Calculated properties

Crystal  Space group  Functional  Lowest optical-branch frequency at the BZ center (negative for an imaginary mode) [cm^-1]  300 K lattice-scattering resistivity in the basal plane [μΩ-cm]  Phonon resistivity ρ_ph parallel to c at T = 300 K [μΩ-cm]  Electron-phonon coupling strength λ  300 K electron mean free path [nm]
TiAuIn  P6₃/mmc, #194  DFT (PBEsol)  54.11  96.22  18.48  0.521  2.787